First-principles data

Compound	Symmetry	Case	Method	Result
K3MoO5	P-3m1	-	r²SCAN+U	elastic shear modulus 14 GPa; elastic modulus (E) 35 GPa
Ge6IrNbO24Zn8	P-1	-	r²SCANh	calculated VBM–CBM gap 1.86 eV
Sc<sub>6</sub>K<sub>2</sub>S<sub>9</sub>	P-31m, #162	-	r²SCAN	E<sub>f</sub> -2.09 eV atom⁻¹
Ca15Mg6Sb4As2S12	C2/m	-	HSE06	calculated band gap with SOC 1.39 eV
Al<sub>2</sub>MoTi	I4/mmm, #139	(101) surface	r²SCAN	surface energy σ 2.12 J/m²
Ir<sub>6</sub>Mg<sub>5</sub>CuCa<sub>12</sub>O<sub>36</sub>	P-1, #2	-	r²SCAN	ρ 5.80 g/cm³; energy above the convex hull of competing phases 7 meV per atom; energy of cohesion 5.26 eV atom⁻¹
In<sub>7</sub>ZnPd<sub>6</sub>Rh<sub>2</sub>	Fd-3m, #227	(110) surface	RPBE	energy of sulfur adsorption with the revised Perdew–Burke–Ernzerhof (RPBE) functional -0.89 eV
BiSr<sub>2</sub>BaI<sub>3</sub>	P3<sub>1</sub>21, #152	(20-21) surface	r²SCAN	surface energy σ 0.37 J/m²
In3N2	P3m1	-	r²SCAN+rVV10	atomic volume 17.8 A^3/atom
InNi<sub>3</sub>N	Cmcm, #63	-	r²SCAN	atomic volume 12.1 A^3/atom
Co<sub>3</sub>NiAs<sub>4</sub>Te<sub>4</sub>	R3, #146	H<sub>i</sub> defect	r²SCAN	change in total cell magnetisation on addition of one hydrogen atom 1 μB
Ti<sub>2</sub>LuN<sub>2</sub>	Immm, #71	(011) surface	PBEsol	surface energy σ 2.24 J/m²
TaNiBe	Imma	-	r²SCAN	E<sub>f</sub> -0.28 eV atom⁻¹
SnCdLi<sub>2</sub>S<sub>4</sub>	C2/m, #12	(001) surface	r²SCAN+rVV10	ionization potential (semilocal DFT) 6.41 eV; semilocal EA 4.34 eV
Y<sub>3</sub>La<sub>4</sub>BaSb<sub>3</sub>Te<sub>5</sub>	P4/mmm, #123	-	r²SCAN+rVV10	E<sub>f</sub> -1.64 eV atom⁻¹
Al<sub>2</sub>Ag<sub>2</sub>Se<sub>3</sub>S	C2, #5	-	HSE06	calculated VBM–CBM gap 2.49 eV